Calculated properties

We ran PET-MAD-S 1.6 (machine-learned potential) on hexagonal Pt2AuCu (No. 194) and found that its shear modulus (Hill average) is 61.12 GPa, its Young's modulus (Hill average) is 166.1 GPa, its elastic constant C11 is 319.9 GPa, its elastic constant C12 is 152.9 GPa, its elastic constant C13 is 141.3 GPa and its elastic constant C33 is 266.7 GPa.

When neutral V_Cs in tetragonal Cs2AsBr5 (No. 107) (relative to the pure elements, supercell of 32 atoms) is calculated with r2SCAN, the formation energy is 5.0 eV.

When neutral V_Y in monoclinic K2YSbTe4 (No. 10) (relative to the pure elements, supercell of 32 atoms) is calculated with PBEsol, the formation energy is 6.8 eV.

When neutral Sr_i in monoclinic Sr2LuBiO6 (No. 12) (relative to the pure elements, supercell of 30 atoms) is calculated with SevenNet-0 (machine-learned potential), the formation energy is 0.5 eV.

We ran OFR2 on neutral C_i in tetragonal ordered Hf0.5Ti0.5C (No. 129) (cell size N_atoms = 32) and found that its density of states within about 0.4 eV of the Fermi level is 0.190 states/eV per atom.

We ran OFR2 on tetragonal ZrW2CrN2 (No. 99) (remark: doubtful) and found that its density of states within about 0.4 eV of the Fermi level is 0.344 states/eV per atom.

We ran PBEsol on B_O in cubic magnesium peroxide (with 6.25% boron) and found that its net spin moment of the cell is 1 μB and its largest spin moment on one atom is 0.105 μB.

We ran r2SCAN+rVV10 on the (001) surface of WCr (P4/nmm) (6.0 Å film) (remark: doubtful: it includes the strain energy of another functional's geometry) and found that its surface energy is 4.3 J/m².

We ran B3PW91 on Ra_Cs in orthorhombic caesium tetrafluoroborate (No. 62) (sublattice concentration 1/4) and found that its calculated widest gap near the Fermi level is 8.207 eV and its calculated gap between filled and empty levels is 0.000 eV.

When In_Ga in cubic Rh7Ga (No. 225) (sublattice concentration 1/4) is calculated with rev-vdW-DF2, the density of states within about 0.4 eV of the Fermi level is 1.069 states/eV per atom.

When orthorhombic Mn5FeCo6 (010) (No. 65) (11.9-Å-thick slab) is calculated with HSE06, the density of states within about 0.2 eV of the Fermi level is 0.377 states/eV per atom, the spin polarisation near the Fermi level is -48.97 % and the largest spin moment on one atom is 3.885 μB.

We ran PBEsol on SrCaZnAs2 (Cmc21) and found that its mean electron effective mass is 0.29 electron masses.